Simulation summary

According to rev-vdW-DF2, a 2D form of dibismuth tritelluride (two monolayers in the same orientation, tellurium above bismuth) has a calculated band gap of 0.69 eV. According to DFT-PBE, Sn2Pb2Se2TeS [P4/mmm] (3 + 3 superlattice) has a volume of 29.7 Å³/atom. At the r2SCAN+D4 level, a 2D form of InGaS2 (bilayer, one layer rotated by 180°, S directly above S) shows a calculated band gap of 2.05 eV. At the DFT-PBE level, GaAl2PAs2 [Imm2] shows a lattice constant a of 4.003 Å, a lattice constant b of 12.00 Å, a lattice constant c of 5.657 Å, a density of 3.721 g/cm³, a mean distance to the nearest neighbour of 2.418 Å and a mean distance from Ga to its 4 nearest neighbours of 2.451 Å. According to DFT-r2SCAN, Pd2SiGe [P21/c] (2 + 2 superlattice) has a mean distance from Ge to its 8 nearest neighbours of 2.670 Å and a mean distance from Si to its 8 nearest neighbours of 2.582 Å. According to DFT-PBE, GaAlS3 [Cc] has a density of 2.822 g/cm³, a mean distance to the nearest neighbour of 2.254 Å, a lattice constant a of 11.41 Å, a lattice constant b of 6.528 Å, a lattice constant c of 7.124 Å and a β of the conventional cell of 121.2 °. According to MS2, BaSrHf2O6 [Fm-3m] (remark: doubtful) has a hole mass (harmonic mean over directions) of 1.234 m_e. According to optB88-vdW, NbMo3 [P4/mmm] has a formation energy of -0.08 eV/atom. At the DFT-PBE level, TaAsP [P2/m] ((1+1) SL) shows a volume of 17.2 Å³/atom. According to revPBE+D3(BJ), a 2D form of gallium monosulfide (two monolayers stacked with a 180° twist, sulfur above gallium) has a calculated band gap of 2.14 eV. At the DFT-PBE level, BaSrPt2Al2 [Pmm2] (1 + 1 superlattice) (remark: doubtful: it includes the strain energy of another functional's geometry) shows a formation energy of -0.73 eV/atom. According to PBE+rVV10L+U, a 2D form of MnBi2Te4 has a largest spin moment on one atom of 4.493 μB. At the PBE+D3(BJ) level, a 2D form of CuAl2S4 (bilayer, one layer rotated by 180°, S directly above S) (remark: doubtful) shows a work function of 6.60 eV. At the HSEsol level, a 2D form of InGaTe2 (remark: doubtful) shows an electron affinity of 3.86 eV. According to DFT-r2SCAN, Li2TaNbO6 [R3] has a formation energy of -2.92 eV/atom. According to DFT-PBEsol, Ag4CoCuSn2 [Pm] (2 + 2 superlattice) has a volume of 16.6 Å³/atom. According to PET-OMat-S (machine-learned potential), In2PSb [P-4m2] has a formation energy of -0.13 eV/atom. At the DFT (LDA) level, a sheet of WTe2 shows an electron affinity of 3.87 eV. At the SevenNet-0 (machine-learned potential) level, In2GaAlO6 [R3] shows a volume of 11.1 Å³/atom. According to PBE+D3(BJ), a 2D form of Sc2SeTe2 (two monolayers in the same orientation, tellurium above scandium) (remark: doubtful) has an electron affinity of 4.85 eV. At the rev-vdW-DF2 level, TaSeS [R3m] ((4+4) SL) shows a density of states within about 0.4 eV of the Fermi level of 0.531 states/eV per atom. According to DFT (LDA), AlGaPAs [R3m] (1 + 1 superlattice) (remark: doubtful: it includes the strain energy of another functional's geometry) has a formation energy of -0.43 eV/atom. According to revPBE, YNiIr [Imma] ((1+1) SL) has a density of states within about 0.4 eV of the Fermi level of 0.816 states/eV per atom. According to PET-MAD-S 1.6+D3(BJ) (machine-learned potential), NaBiTe2 [P3m1] has a volume of 40.1 Å³/atom.